Computed values

## orthorhombic Mn2Pd5Al (Pbam, No. 55)
r2SCAN results
magnetic moment per atom: 1.2 μB per atom

## monoclinic Rb2Sr3Cl8 (C2/m, No. 12)
r2SCAN+rVV10 results
magnetic moment per atom: 0.0 μB per atom

## Cr19O48 (P-1)
r2SCAN+U results
remark: the magnetic order is undecided
magnetic moment per atom: 0.1 μB per atom

## trigonal GaSe (gallium monoselenide) (P-3m1, No. 164)
vdW-DF-cx results
magnetic moment per atom: 0.0 μB per atom

## HfW17S36 (P-6m2)
optB86b-vdW results
magnetic moment per atom: 0.0 μB per atom

## Y3In2Al3O12 (Ia-3d)
r2SCAN results
magnetic moment per atom: 0.0 μB per atom

## CoNi6Ge (Fm-3m)
r2SCAN results
magnetic moment per atom: 0.6 μB per atom

## CsScTeSe (P-3m1)
r2SCAN+rVV10 results
magnetic moment per atom: 0.0 μB per atom

## Sm2Ni2Si2I (I4/mmm)
r2SCAN results
remark: 4f moments left out
magnetic moment per atom: 0.0 μB per atom

## trigonal CaMg2P2 (P-3m1, No. 164)
HSE06 results
magnetic moment per atom: 0.0 μB per atom

## rhombohedral KSr2Ca2N2ClF2 (R3m, No. 160)
r2SCAN results
magnetic moment per atom: 0.0 μB per atom

## cubic Ag2CdO4 (Fd-3m, No. 227)
r2SCAN results
magnetic moment per atom: 0.6 μB per atom

## orthorhombic V3Cu4 (Cmme, No. 67)
PBEsol results
magnetic moment per atom: 0.0 μB per atom

## cubic BaPd3O4 (Pm-3n, No. 223)
r2SCAN results
magnetic moment per atom: 0.0 μB per atom

## BiSbO4 (P2/c)
r2SCAN results
magnetic moment per atom: 0.0 μB per atom

## triclinic Pb4SiS5 (P1, No. 1)
r2SCAN results
magnetic moment per atom: 0.0 μB per atom

## trigonal Ta3Fe4AlSb2 (P3m1, No. 156)
r2SCAN results
magnetic moment per atom: 0.0 μB per atom

## monoclinic Nd5GaGe2O13 (P2_1/m, No. 11)
r2SCAN results
remark: 4f moments left out
magnetic moment per atom: 0.0 μB per atom

## LaPtIn2 (Cmcm)
r2SCAN results
magnetic moment per atom: 0.0 μB per atom

## La7Ni17 (C2)
r2SCAN results
magnetic moment per atom: 0.0 μB per atom

## KCuHfSe3 (P21/m)
HSE06 results
magnetic moment per atom: 0.0 μB per atom

## monoclinic KMg2V4Si8O24 (P2, No. 3)
r2SCAN results
remark: the magnetic order is undecided
magnetic moment per atom: 0.0 μB per atom

## orthorhombic Ba3LaAl8 (Pmma, No. 51)
r2SCAN results
remark: the magnetic order is undecided
magnetic moment per atom: 0.1 μB per atom

## tetragonal ZnIn2SiP4 (I-42m, No. 121)
r2SCAN+rVV10 results
magnetic moment per atom: 0.0 μB per atom